First-principles data

HfSeH2 (space group R3m)
functional: BLYP
formation energy: -0.7 eV per atom

Nb3C2 (space group P4/mbm)
functional: AM05
remark: doubtful: it includes the strain energy of another functional's geometry
formation energy: -0.3 eV per atom